Simulation summary

CoTi₃V₂(PO₄)₆ (P1) by r²SCAN+U => volume magnetization μ0M 0.24 T